MoF6 adsorbed on Cl-terminated monoclinic HfO₂(1̄11) (2.3 terminal and 6.9 bridging Cl nm⁻²) (1.31 nm² supercell) was studied in transition-state theory on ωB97M-V//r2SCAN+rVV10 (remark: not checked against measurements; includes the strain of a crowded layer), where its log10 of the rate constant of molecular desorption in s⁻¹ (150 °C) equals 12.6. Within transition-state theory on optB88-vdW//r2SCAN+rVV10, tetrakis(dimethylamido)hafnium adsorbed on a full inhibitor layer of butylsilane (bound by SiH3(nBu) → SiC4H10* + H2; 6.3 per nm²), less one molecule per cell, on pristine Ru(0001) (1.57 nm² supercell) (remark: not checked against measurements; the reference layer relaxed to a lower form; with estimated vibrations) is found to have a log10 of the rate constant of molecular desorption in s⁻¹ (150 °C) of 10.4 and a log10 of the rate constant of molecular desorption in s⁻¹ (250 °C) of 12.1. Within transition-state theory on optB88-vdW//r2SCAN+rVV10, tetrakis(dimethylamido)hafnium adsorbed on a full inhibitor layer of butanethiol (bound by BuSH → C4H9S* + ½ H2; 7.0 per nm²) on pristine Rh(111) (0.99 nm² supercell) (remark: not checked against measurements; its electronic state is in doubt; r2SCAN+rVV10's magnetism here may be an artefact; with estimated vibrations) is found to have a log10 of the rate constant of molecular desorption in s⁻¹ (150 °C) of 11.6. Within transition-state theory on ωB97M-V//r2SCAN+rVV10, tris(tert-butoxy)(hydroxy)silane adsorbed on a full inhibitor layer of (dimethylamino)trimethylsilane (bound by SiMe3(NMe2) + H* → SiC3H9* + C2H7N; 2.8 per nm²) on a-SiO₂ with an OH site density of 4.1 sites/nm² (1.45 nm² supercell) (remark: not checked against measurements; one patch of a glass that a learned potential made; the slab has a lower form; with estimated vibrations) is found to have a log10 of the rate constant of molecular desorption in s⁻¹ (150 °C) of 11.1 and a log10 of the rate constant of molecular desorption in s⁻¹ (250 °C) of 12.7. Within transition-state theory on rev-vdW-DF2//r2SCAN+rVV10, bis(ethylcyclopentadienyl)ruthenium adsorbed on a full inhibitor layer of butanethiol (bound by BuSH → C4H9S* + ½ H2; 6.5 per nm²) on pristine (110) surface of NiAl (0.92 nm² supercell) (remark: not checked against measurements; crowded by its periodic images; with estimated vibrations) is found to have a log10 of the rate constant of molecular desorption in s⁻¹ (150 °C) of 11.8 and a log10 of the rate constant of molecular desorption in s⁻¹ (250 °C) of 13.0. Within transition-state theory on HSE06-D3(BJ)//r2SCAN+rVV10, H2 adsorbed on β-Si3N4(0001) with 6.0 OH and 6.0 NH per nm², carrying the product of Mo(cht)(CO)3 → Mo(cht)(CO)2* + CO (1.50 nm² supercell) (remark: not checked against measurements; the precursor's own reaction is doubtful; the slab has a lower form) is found to have a log10 of the rate constant of molecular desorption in s⁻¹ (150 °C) of 12.7, a log10 of the rate constant of molecular desorption in s⁻¹ (250 °C) of 12.7, a log10 of the rate constant of molecular desorption in s⁻¹ (350 °C) of 12.7 and a log10 of the rate constant of molecular desorption in s⁻¹ (450 °C) of 12.6. Within transition-state theory on optB88-vdW//r2SCAN+rVV10, MoF6 adsorbed on a full inhibitor layer of ethanol (bound by EtOH + OH* → C2H5O* + H2O; 5.4 per nm²) on a-Al₂O₃ with an OH site density of 7.2 sites/nm² (1.11 nm² supercell) (remark: not checked against measurements; one patch of a glass that a learned potential made; the adsorbed precursor has a lower state, perhaps behind a barrier; the slab has a lower form; with estimated vibrations) is found to have a log10 of the rate constant of molecular desorption in s⁻¹ (250 °C) of 13.0. Mo(CO)6 adsorbed on a full inhibitor layer of acetylacetone (enol) (bound by Hacac → C5H7O2* + ½ H2; 3.4 per nm²) on pristine (100) surface of TiN (1.78 nm² supercell) was studied in transition-state theory on optB88-vdW//r2SCAN+rVV10 (remark: not checked against measurements; its electronic state is in doubt; with estimated vibrations), where its log10 of the rate constant of molecular desorption in s⁻¹ (150 °C) equals 11.8 and its log10 of the rate constant of molecular desorption in s⁻¹ (250 °C) equals 12.7. Within transition-state theory on optB88-vdW//r2SCAN+rVV10, H2O adsorbed on a full inhibitor layer of (dimethylamino)trimethylsilane (bound by SiMe3(NMe2) + H* → SiC3H9* + C2H7N; 2.8 per nm²) on wurtzite CoO(0001) with 5.7 bridging OH per nm² (a model of cobalt's native oxide) (1.40 nm² cell) (remark: r2SCAN+rVV10 missed its lab check on layers' densities and losses; includes a rearrangement of the surface; this method nearly closes the oxide's gap) is found to have a log10 of the rate constant of molecular desorption in s⁻¹ (150 °C) of 12.2. Tricarbonyl(cycloheptatriene)molybdenum adsorbed on a full inhibitor layer of butanal (bound by butanal → C4H7O* + ½ H2; 4.0 per nm²) on bare W(110) (1.48 nm² cell) was studied in transition-state theory on optB88-vdW//r2SCAN+rVV10 (remark: not checked against measurements; with estimated vibrations), where its log10 of the rate constant of molecular desorption in s⁻¹ (150 °C) equals 10.8, its log10 of the rate constant of molecular desorption in s⁻¹ (250 °C) equals 12.2 and its log10 of the rate constant of molecular desorption in s⁻¹ (350 °C) equals 13.1. Tricarbonyl(trimethylenemethane)ruthenium adsorbed on a full inhibitor layer of butanoic acid (bound by nPrCOOH → C4H7O2* + ½ H2; 6.1 per nm²) on pristine Cu(111) (1.48 nm² supercell) was studied in transition-state theory on optB88-vdW//r2SCAN+rVV10 (remark: not checked against measurements; with estimated vibrations), where its log10 of the rate constant of molecular desorption in s⁻¹ (150 °C) equals 12.5. H2 adsorbed on Si(100)-(2×1), with one H on each dimer atom, carrying the product of Si-H* + MoCp2H2 → Si-MoH2(C5H5)* + CpH (1.18 nm² cell) was studied in transition-state theory on optB88-vdW//r2SCAN+rVV10 (remark: not checked against measurements; the precursor's own reaction is doubtful), where its log10 of the rate constant of molecular desorption in s⁻¹ (150 °C) equals 11.4, its log10 of the rate constant of molecular desorption in s⁻¹ (250 °C) equals 11.4, its log10 of the rate constant of molecular desorption in s⁻¹ (350 °C) equals 11.4 and its log10 of the rate constant of molecular desorption in s⁻¹ (450 °C) equals 11.3.